Calculated properties

## polar Pca2₁ HfO$_2$ with cation-site fractions of 9.38% Ga and 9.38% V, no applied stress, random alloy modelled by one Hf$_{26}$Ga$_3$V$_3$O$_{64}$ SQS, single-domain, axis convention: 1 the longest axis, 3 parallel to P on the fluorite-referenced branch
DFT (PBEsol) results
remark: not checked against measurements; uncertain, as one strain is very soft
piezoelectric coefficient d$_{31}$: -13.0 pm/V
piezoelectric coefficient d$_{32}$: -2.1 pm/V
piezoelectric coefficient d$_{15}$: -14.7 pm/V
piezoelectric coefficient d$_{24}$: 7.7 pm/V

## F on N's site in a stack of amorphous HfO$_2$ between TiN(001) electrodes, outermost electrode layer at interface 1, site coordinated by 5 Ti, 8.6×10¹³ cm⁻²
DFT (r2SCAN) results
remark: one site in one model; not checked against measurements
formation energy with the electron reservoir at the electrode Fermi level and F$_2$ and N$_2$ molecules as the atomic reservoirs: -1.89 eV

## amorphous In-Ga-Zn oxide (In:Ga:Zn = 1:1:2), O atom (bonded to 1 In and 2 Ga; 2.93 Å from the defect) at an O vacancy (charge +2; the missing O was bonded to 1 Ga and 3 Zn; nearest metals Zn at 2.2 Å, Zn at 2.3 Å, Zn at 2.3 Å, Ga at 2.7 Å and Zn at 3.2 Å)
HSE06 on r2SCAN geometries results
remark: such values missed their lab check; a learned potential made the glass
nuclear quadrupole coupling constant C_Q of ¹⁷O: 5.39 MHz

## bulk LaCl3 (space group P63/m), etch reaction LaCl3(s) + 2 HNMe2(g) → LaCl(NMe2)2(g) + 2 HCl(g)
r2SCAN+rVV10 results
net reaction energy per atom removed: 6.25 eV

## detachment of the chd ligand from Ir in adsorbed Ir(chd), leaving both Ir and chd adsorbed on Ir(211), chd: 1,3-cyclohexadiene
rev-vdW-DF2 results
remark: the barrier may be too low, as DFT didn't follow the whole path; the barrier may be far too high, as the path may not begin at the reactant's lowest pose; the saddle is mainly another motion than the bond's breaking
d$_{TS}$(Ir-C), breaking bond: 2.93 Å
transition-state imaginary-mode wavenumber with immobile slab atoms, sign dropped: 96 cm-1
net atomic Bader charges summed over the adsorbate in the transition state: -0.12 e

## a-In–Ga–Zn–O with cation ratio In:Ga:Zn = 1:1:4, Zn atom (with a share of the trapped electrons; neighbours O at 2.02, 2.04 and 2.08 Å; nearest metal Ga at 2.56 Å; 1.73 Å from the defect) at an O vacancy (charge 0; the missing O was bonded to 1 Ga and 2 Zn; nearest metals Ga at 1.5 Å, Zn at 1.7 Å, Zn at 2.2 Å, Zn at 3.1 Å and Zn at 3.2 Å)
DFT (r2SCAN) results
remark: a learned potential made the glass
change in s-orbital occupation in the atomic sphere relative to the same atom in the defect-free structure: 0.05

## amorphous oxide of In and Ga in the atomic ratio 1:2, Ga atom (neighbours O at 1.82, 1.83, 1.84 and 1.97 Å; nearest metal Ga at 3.07 Å; 2.31 Å from the defect) at interstitial H (charge +1; as a hydroxyl; nearest metals Ga at 2.3 Å, In at 2.6 Å, In at 2.6 Å, Ga at 2.7 Å and Ga at 2.7 Å)
DFT (r2SCAN) results
remark: not checked against measurements; a learned potential made the glass; without the cell's charged background, about 0.2 eV higher per unit of positive charge; with the core hole its sign may differ
initial-state gallium 1s core-electron binding energy minus its mean value in the film without defects: 0.15 eV
change in the atom's initial-state Ga 1s binding energy on introducing the defect: 0.37 eV

## beta-Ga2O3 (space group C2/m), In on Ga's site next to a vacancy of O, charge +1, spin 1/2, on the Ga site with 4 O at a mean 1.84 Å and the O site with 3 Ga at a mean 1.91 Å, about Cs symmetry, nucleus: O with 4 Ga at 1.92 to 2.08 Å, 3.99 Å from the atom with the most spin
DD-PBE0 on HSE06 geometries results
remark: this charge is never the stable one
Fermi contact hyperfine coupling a$_{iso}$ of ¹⁷O: -21.8 MHz
anisotropic part b of the ¹⁷O hyperfine interaction (A∥ = a$_{iso}$ + 2b): -3.25 MHz
atomic spin population (Voronoi partitioning): 0.023 electrons

## thermal ALD of CuAl on Al/Cu-terminated η2-CuAl(001) (axes b < c < a) from Cu(P(CH3)3)(acac), then AlCl3, then H2, doses: 10 Pa for 2 s then 100 Pa for 10 s then 100 Pa for 10 s, with 5 s purges, acac: acetylacetonate
a mean-field microkinetic model on RPBE//rev-vdW-DF2 (worse than guessing on published processes) results
remark: this model missed its lab check; growth from the precursor alone may be false; the model has no sink for the precursor's carbon, so any that stays limits growth; saturation is unsure, as dense layers rebuild the surface; no growth of CuAl; that may be false, as this functional puts deposition too far uphill; not yet steady
net Al GPC at 300 °C: 0.00 atoms/nm²
net Cu GPC at 300 °C: 0.00 atoms/nm²

## CH$_2$CHNH$_2$_ads → CHCHNH$_2$_ads + H_ads on aluminum-terminated Ni$_2$Al$_3$(10-11)
rev-vdW-DF2 results
remark: not checked against measurements
reaction energy relative to isolated adsorbed species, without coadsorbate interactions: 0.17 eV

## an O vacancy with added F near the interface of amorphous HfO2 on amorphous SiO2, 0.8 Å into the amorphous SiO2 from interface 1
hybrid DFT (HSE06) results
remark: one site in one model; a nearby site is lower; a lower state of another sort isn't counted; not checked against measurements
energy gain on capture of a free F atom (positive if bound), Fermi level at the a-HfO$_2$ valence band maximum: 3.75 eV

## corundum (Al$_2$O$_3$), complex formed by germanium replacing aluminum and zinc replacing aluminum, charge +1, spin 1/2, about C1 symmetry, nucleus: Al with 6 O at 1.85 to 1.95 Å, 1.86 Å from the atom with the most spin
DD-PBE0 on HSE06 geometries results
²⁷Al quadrupolar coupling constant: -1.94 MHz
atomic spin population (Voronoi partitioning): -0.004 electrons

## low-cristobalite SiO$_2$ (101) facet terminated by single silanols at 4.9/nm², N atom (in a molecule with no bond to the surface; bonded to H, N and C; accepting an H bond from O, donating an H bond to O) of intact adsorbed MeNHNH2, adsorption density 0.61 nm⁻²
PBEsol ΔSCF on r2SCAN+rVV10 geometries results
remark: its lab check passed, but had no case like this
N 1s BE (vs. E$_{vac}$ of the adsorbate-free surface, one-point calibration to experiment): 406.36 eV

## monoclinic HfO$_2$ (-111) surface after fluorination (18.3 × 10¹⁴ F atoms/cm²), F atom (in a molecule with no bond to the surface; bonded to Cl; F-Cl 1.60 Å) of intact adsorbed ClF3, adsorption density 0.76 nm⁻²
PBEsol ΔSCF on r2SCAN+rVV10 geometries results
remark: its lab check passed, but had no case like this; the surface is metastable, as it has a lower form; partly dissociated, with a bond stretched by over 18%; a bond of the surface opens; less sure, as electrons probably drifted into a level that the hole pulls down
F 1s BE (vs. E$_{vac}$ of the adsorbate-free surface, one-point calibration to experiment): 694.27 eV

## β-Si$_3$N$_4$(0001) with NH$_2$ and NH coverages of 6.0 and 6.0 nm⁻², band of the antisymmetric N-H stretch of weakly hydrogen-bonded NH2 bonded to Si (one mode per cell) at the reacting site after the step N-H* + Ru(EtCp)(dmpd) → N-Ru(EtCp)* + Hdmpd (dmpd = 2,4-dimethylpentadienyl), in-plane cell area of 1.5 nm²
DFT (PBEsol) results
remark: such values missed their lab check in r2SCAN+rVV10; the product may have lower forms
harmonic wavenumber: 3468 cm-1

## amorphous oxide of In and Zn in the atomic ratio 2:1, O atom (bonded to 4 In; 2.77 Å from the defect) at interstitial H (charge -1; as H on metal; nearest metals In at 1.8 Å, Zn at 2.2 Å, Zn at 2.5 Å, In at 2.7 Å and In at 3.0 Å)
HSE06 on r2SCAN geometries results
remark: such values missed their lab check; a learned potential made the glass; usually not the lowest form at this charge; includes a lasting rearrangement of the glass
nuclear quadrupole coupling constant C_Q of ¹⁷O: 2.30 MHz